Calculated properties

Calculations on RhNb4Ta4 in I4/mmm with r²SCAN yield a modulus of elasticity in shear of 63.4 GPa, a Young modulus of 172 GPa, a Poisson's coefficient ν of 0.36, a ρ of 12.7 g/cm^3, an incompressibility K of 205 GPa and an A_U of 0.10.
With r2SCAN+rVV10, we obtain for Sc4SbTe3 in Cmmm a colour parameter L* of 58, a redness (a*) of 1, a CIELAB yellow-blue coordinate b* of -5 and a colour coordinate C* (CIELAB) of 6.
With r²SCAN, we obtain for Pd4Hf3Ge2Si2 in Immm a DOS at E_F of 0.19 per eV per atom.
With r²SCAN, we obtain for Sc6PS3 in P21/m an average Bader volume of Sc of 14.7 Å³, an average Bader volume of P of 28.0 Å³ and an average Bader volume of S of 25.5 Å³.
With r²SCAN, we obtain for CrCo5Ga4 in P4/mmm a real part of the dielectric function at 633 nm of 5.2 and an imaginary part of the relative permittivity at 633 nm of 17.
With r²SCAN, we obtain for Al4AuLa in Cmcm an imaginary part of the dielectric constant due to interband transitions at 0.5 eV of 71, an imaginary part of the dielectric constant due to interband transitions at 0.75 eV of 58, an imaginary part of the dielectric constant due to interband transitions at 1 eV of 46, an imaginary part of the dielectric constant due to interband transitions at 1.25 eV of 37, an imaginary part of the dielectric constant due to interband transitions at 1.5 eV of 30 and an imaginary part of the dielectric constant due to interband transitions at 2 eV of 26.
Calculations on InAuAg2Ca4 in R-3m with r²SCAN yield a 5p orbital population per In atom (occupied states) of 3.5 and an occupied In 5p band center relative to the Fermi level of -1.13 eV.
With r²SCAN, we obtain for SrSiN2 in Cmce a hull distance of 0.0 meV atom⁻¹, a cohesive energy of the solid of 5.40 eV/atom and a ρ of 4.35 g/cm^3.
Calculations on TaZrHf2N4 in P2/m with r²SCAN yield a real part of the dielectric function at 633 nm of -20 and an imaginary part of the relative permittivity at 633 nm of 5.6.
With r²SCAN, we obtain for ScHfZr2N4 in P2/m an enthalpy of formation of -2.0 eV/atom.
Calculations on Ag2Cr2O7 in C2/m with r²SCAN yield a C44 of 29.1 GPa, a C55 of 20.0 GPa, a C66 of 10.7 GPa, a C15 of 1.8 GPa, a C25 of 14.8 GPa and a C35 of 8.7 GPa.
With r²SCAN, we obtain for Ga2Zn3Ag3 in C2/m a modulus of elasticity in shear of 20.1 GPa, a Young modulus of 55.7 GPa, a Poisson's coefficient ν of 0.39, a ρ of 8.47 g/cm^3, an incompressibility K of 76.3 GPa and an A_U of 5.9.